First-principles data

[r2SCAN, against HSE06's band edges] V2IrInO8 (space group No. 12), nitrogen replacing oxygen: acceptor ionisation energy (E_A − E_V) = 1.18 eV, min(E_T − E_V, E_C − E_T) for the deepest defect level = 1.18 eV